First-principles data

Compound	Space group	Case	Method	Remark	Result
surface reaction Al(C2H5)2F_ads → Al(C2H5)F_ads + C2H5_ads on Ni2Al3(10-11), Al termination	-	-	harmonic transition-state theory on optB88-vdW//rev-vdW-DF2	the same calculation in rev-vdW-DF2 missed its lab check on barriers	log10(k_f/s⁻¹) at 200 °C 8.2; log10(k_f/s⁻¹) at 300 °C 8.8; log10(k_f/s⁻¹) at 400 °C 9.3; log10 of the reverse rate constant in s⁻¹ at 300 °C, per site at unit coverages 7.0; log₁₀ of the surface reaction probability per collision from the gas phase at 300 °C 0.0
dissociation of adsorbed CHCF2 into adsorbed CCF2 and H on Rh(100)	-	-	r²SCAN+rVV10//rev-vdW-DF2	the same calculation in rev-vdW-DF2 missed its lab check	E_TS − E_IS, with the adsorbed reactant as initial state 0.34 eV
tungstenite (tungsten disulphide)	P63/mmc, no. 194	H_i-Nb_W complex, 2H polytype, at the measured lattice, charge 0, C2v symmetry, atom: the defect's H, with 2 W and 1 Nb as neighbours	r2SCAN	-	highest local vibrational mode (LVM) frequency with only this atom allowed to move 1614 1/cm; Einstein-oscillator wavenumber ν̃_E for one atom vibrating along its second-stiffest axis in an otherwise rigid lattice 1589 1/cm; ν̃_E (softest axis, all other atoms fixed) 748 1/cm
o-hafnia	Pca21, no. 29	Ta_Hf, charge 0, spin 1/2, about C1 symmetry, nucleus: O with 1 Ta at 2.02 Å and 2 Hf at 2.13 to 2.15 Å, 2.02 Å from the atom with the most spin	PBEsol on HSE06 geometries	the electron may be partly the host's own	¹⁷O isotropic hyperfine coupling constant 4.25 MHz; ¹⁷O anisotropic hfi parameter (A∥ − a)/2 -2.13 MHz; C_Q(¹⁷O) 2.15 MHz; atomic spin population (Voronoi partitioning) 0.036 electrons
Nb(110) slab, initially bare, with N surface coverage of 3.3 atoms per square nanometre	-	reaction NH3(g) → N(surface) + 3/2 H2(g), 0.92 nm^2 surface supercell	RPBE//r²SCAN+rVV10	r2SCAN+rVV10 missed its lab check	average reaction energy from zero to this coverage -1.44 eV
clean TiN(100)	-	Al atom (in C2H6Al; bonded to 2 C, and to N and Ti of the surface) of the adsorbed product of the step AlMe3 → AlMe2* + Me*, surface coverage 0.86 nm⁻²	r²SCAN on r²SCAN+rVV10 geometries	the program warned about the relaxation's electronic state; the product may have lower forms	atoms-in-molecules (AIM) charge on Al in the ground state 1.83 e; final-state Bader charge of Al, including the core-hole charge 1.45 e; extra electrons in the adsorbate's Bader volumes with the core hole relative to the ground state (overestimate of charge transfer) 1.07
tetragonal silicon dioxide	P41212, no. 92	low-cristobalite structure, sheared along [100] on the (010) plane, other five stress components relaxed	r2SCAN	not checked against measurements; in r2SCAN an instability sets in before the peak; the crystal gives way abruptly	engineering shear strain γ at the ideal shear strength 56 %
six-coordinated surface site of ScF3(100)	-	top Sc atom (originally bonded to 6 F) carrying 1 TMEDA (TMEDA = tetramethylethylenediamine), 1.62 nm^2 surface supercell	r²SCAN+rVV10	-	net Bader charge on the Sc atom 2.25 e; total Bader charge on the ligands 0.22 e; outward atomic displacement of Sc -0.17 Å; minimum Sc-surface bond length 1.96 Å; number of bonds still linking the Sc atom to the surface 5